Computed values

zinc blende cadmium sulfide (F-43m)
functional: r2SCAN+D4
modulus of rigidity (Hill average): 16.65 GPa
Hill-averaged Young's modulus: 45.86 GPa
elastic modulus C11: 74.18 GPa
elastic modulus C12: 56.51 GPa
elastic modulus C44: 25.40 GPa
lab value: CdS (P63mc): Young's modulus 45 GPa; CdS (hexagonal, P63mc): shear modulus 15 GPa (293 K, polycrystal average from single-crystal data)